Simulation summary

DFT-LDA predicts that RbMgAsBr3Cl3 (P1) has a RbMgAsCl6–RbMgAsBr6 mixing energy (P312 endmembers as reference) of -1.825 meV atom⁻¹.